Simulation summary

indium ad-atom on a free-standing single sheet of hexagonal BN | HSE (remark: the conduction band edge is a weakly bound state; such values missed their lab check) | (+/0) level's depth below the conduction band minimum 3.26 eV
amorphous In-Ga-Zn oxide (In:Ga:Zn = 4:2:3), O atom (bonded to 2 In and 2 Zn; 3.37 Å from the defect) at an O vacancy (charge +2; the missing O was bonded to 1 Ga and 2 Zn; nearest metals Zn at 2.0 Å, Ga at 2.1 Å, Zn at 2.3 Å, In at 3.5 Å and Ga at 3.6 Å) | r²SCAN (remark: such values missed their lab check; a learned potential made the glass) | ¹⁷O quadrupole coupling C_Q (eQV_zz/h) -2.28 MHz | η (EFG) 0.36
bare Mo(110), S atom (in C4H9S; bonded to C, and to 3 Mo of the surface) of reacted BuSH (split into C4H9S (on Mo) and H (on Mo)), coverage 0.89 per nm² | r2SCAN ΔSCF on r2SCAN+rVV10 geometries (remark: its lab check passed, but had no case like this; other products may be lower) | Fermi-referenced S 2p3/2 XPS binding energy calibrated to a single measured peak 162.71 eV
clean Ru(0001), C atom (bonded to 3 H and N; one of 6 alike) of intact adsorbed SiH(NMe2)3, at a coverage of 0.99/nm² | r2SCAN+rVV10 (remark: at best metastable, as a reacted form is lower) | distance from C to its nearest bonded H neighbour 1.08 angstrom | length of the longest carbon–hydrogen bond 1.10 angstrom | d_C-N 1.49 angstrom | z − z(top heavy atom of the adsorbate-free surface) 3.0 angstrom